{"formula": "NaVTeO5", "sg": "P21/c", "xc": "r²SCAN", "electronic band gap at the r2SCAN level without SOC [eV]": 3.31}
{"formula": "strontium hexafluorozirconate", "sg": "Cmme, #67", "xc": "r²SCAN", "electron occupation of the 4d subshell per zirconium atom": 1.5, "occupied Zr 4d band centre relative to the VBM [eV]": -2.73, "electron occupation of the 2p subshell per fluorine atom": 5.6, "occupied F 2p band centre relative to the VBM [eV]": -1.50}